DFT results

Ta1.25V0.75O5 (C2/c), random alloy; HSE06; calculated energy gap 3.20 eV